Computed values

* monoclinic ZrO₂, Ca_Zr–Cl_O, charge 0, spin 1/2, on the O site with 3 Zr at a mean 2.09 Å, about C1 symmetry, nucleus: Zr with 7 O at 2.05 to 2.25 Å, 4.5 Å from the atom with the most spin: HSE06 (remark: this charge is never the stable one; the isotropic part lacks core polarization) axial ⁹¹Zr hyperfine coupling b (A∥ = a + 2b) -1.62 MHz
* wurtzite AlN (P6₃mc), Zr_Al–V_Al, charge +1, spin 3/2, about Cs symmetry, nucleus: Zr with 5 N at 1.96 to 2.93 Å, part of the defect, 4.45 Å from the atom with the most spin: DD-PBE0 on HSE06 geometries (remark: the ground state is unsure; the isotropic part lacks core polarization) axial ⁹¹Zr hyperfine coupling b (A∥ = a + 2b) -0.30 MHz
* alpha-quartz SiO₂ (P3₂21), Zr_Si–Liᵢ, charge 0, spin 1/2, about C2 symmetry, nucleus: Zr with 4 O at 1.95 to 2.08 Å, part of the defect and with the most spin: DD-PBE0 on HSE06 geometries (remark: hardly checked against measurements for such a metal; the orbital term is left out, and may be large; the isotropic part lacks core polarization) axial ⁹¹Zr hyperfine coupling b (A∥ = a + 2b) 14.6 MHz
* HfZrO₄ (Pc), La_Hf–Y_Hf, polar orthorhombic phase, Hf and Zr in alternate (001) planes, charge -1, spin 1/2, about C1 symmetry, nucleus: Zr with 7 O at 2.03 to 2.28 Å, 2.07 Å from the atom with the most spin: HSE06 (remark: this charge is never the stable one; the isotropic part lacks core polarization) axial ⁹¹Zr hyperfine coupling b (A∥ = a + 2b) 0.71 MHz